DFT results

[r2SCAN] Hg1 O6 Os1 Sr2 (R3, No. 146): energy above the convex hull = 91 meV per atom, cohesive energy = 4.74 eV atom⁻¹, density = 6.67 g/cm^3, E_form (SOC) = -1.819 eV atom⁻¹
[r2SCAN] Sr3SnRuO7 (I4mm): Ru-projected spin moment magnitude from a calculation with spin-orbit coupling = 1.15 μB, total spin magnetization with SOC = 2.03 μB per formula unit
[r2SCAN] Li1 Mg1 Pt1 Sn1 (F4̄3m, No. 216): N_5d(E_F) of Pt in states/(eV·Pt atom) = 0.21, N_5s(E_F) of Sn in states/(eV·Sn atom) = 0.039, N_5p(E_F) of Sn in states/(eV·Sn atom) = 0.55
[r2SCAN] Np1 O6 Pa1 Rb2 (P4/mmm, No. 123): magnetization M = 0.0 μB/atom